DFT results

| crystal | case | functional | remark | impurity segregation energy with respect to the substitutional position in bulk Mo (negative = attractive) [eV] |
|---|---|---|---|---|
| Re at the Σ9 symmetric tilt boundary with GB plane (114) and tilt axis [1-10] in bcc Mo | solute replacing Mo at 2.1 Å from the GB plane, coverage of 1 atom per 0.84 nm² | DFT-r2SCAN | this method missed its lab check | -0.13 |